Simulation summary

[DFT (r2SCAN)] aluminum nitride (F4̄3m): bulk modulus K = 210 GPa [measured: AlN (wurtzite, P63mc): bulk modulus = 210 GPa (300 K)]
[DFT-PBE] NbW2Mo2 (I4mm), neutral W vacancy (8-fold site), 25-atom cell: mean outward relaxation of the nearest neighbours around the defect = -0.019 angstrom, max. displacement of host atoms = 0.025 angstrom
[PBE+D3(BJ)] InGaSe2 (P63mc): lowest optical-branch frequency at the BZ center (negative for an imaginary mode) = 17.74 1/cm
[DFT-PBE] NbTiC₂ (P4/mmm): calculated bandgap energy = 0.00 eV
[DFT-PBEsol] NiAs-type vanadium phosphide (101̄0) surface (P6₃/mmc), 5.3 Å slab: D(E) averaged from about 0.2 eV below to about 0.2 eV above EF = 0.968 states/eV per atom
[PBEsol+D3(BJ)] ordered InTe₀.₅Se₀.₅ (R3m), 2D form, 1L: calculated bandgap energy = 1.21 eV
[DFT-PBEsol] Si7Ge6Sn (Cm): unit-cell edge length a = 6.866 angstrom, cell length b = 3.964 angstrom, lattice constant c = 22.79 angstrom
[DFT-PBE] Mn₃Ge (111) surface (Pm3̄m), 8.3 Å slab (remark: doubtful: it includes the strain energy of another functional's geometry): E_surf = 1.75 J/m²
[DFT-PBEsol] wurtzite aluminum phosphide: calculated max. energy gap near EF = 1.820 eV, calculated E_gap (HOMO-LUMO) = 1.820 eV [measured: AlP (phase not stated): band gap = 2.5 eV (at 0 or 4 K)]
[r2SCAN+D3(BJ)] W3MoSi8 (P2/m), neutral W vacancy (site 2 of 2), 24-atom cell, from the pure elements: formation energy E_f = 3.65 eV
[PBE0] Ru4GeSi3 (R3), neutral Ru vacancy (next to 1 Ge, 6 Ru and 6 Si), 32-atom cell: calculated max. energy gap near EF = 0.622 eV, calculated E_gap (HOMO-LUMO) = 0.000 eV
[DFT-PBE] rock-salt InN (Fm-3m), (001) surface, 4.7 Å film: avg. NN distance rNN = 2.317 angstrom, film thickness (nucleus to nucleus) = 2.337 angstrom, minimum interatomic distance = 2.317 angstrom
[DFT-PBEsol] ordered Ge₀.₅Si₀.₅O₂ (010) surface (Pc), 10.2 Å slab: electron affinity χ = 4.41 eV
[PET-OMAD-S (machine-learned potential)] niobium diselenide, neutral Nb vacancy in a sheet, 36-site supercell, μ_Nb at the Nb-rich limit: formation energy E_f = 4.97 eV
[DFT (LDA)] Co₃Cu₂ (001) surface (Immm), 12.1 Å slab: calculated bandgap energy = 0.00 eV
[hybrid DFT (HSE06)] LiCuClBr (P3m1), (11-20) surface, 7.8 Å film: ionization potential = 6.51 eV
[MACE-MPA-0 (machine-learned potential)] ordered Mg₀.₈Zn₀.₂O (001) surface (Immm), 22.1 Å slab: E_surf = 1.97 J/m²
[PBE+rVV10L] InAlSbBi (112̄0) surface (R3m), 9.2 Å slab: ionization potential = 4.51 eV
[DFT-PBEsol] beta-germanium nitride (P6₃/m), neutral Ge vacancy, simulation box of 28 atoms (remark: doubtful): maximum local spin moment = 0.359 μ_B
[DFT-PBEsol] CaTe2 (Pa-3): formation enthalpy = -0.98 eV atom⁻¹
[r2SCAN+rVV10] HfPtGe₂ (100) surface (Pmn2₁), 7.7 Å slab: work function φ = 4.50 eV
[DFT-PBE] Si₄Ge₃C (R3m), with +3% equibiaxial strain applied parallel to (111): D(E) averaged from about 0.4 eV below to about 0.4 eV above EF = 0.097 states/eV per atom
[PW91] AgAl₃ (C2/m): D(E) averaged from about 0.2 eV below to about 0.2 eV above EF = 0.350 states/eV per atom
[DFT-PBE] VTaC2 (P4/mmm): D(E) averaged from about 0.4 eV below to about 0.4 eV above EF = 0.498 states/eV per atom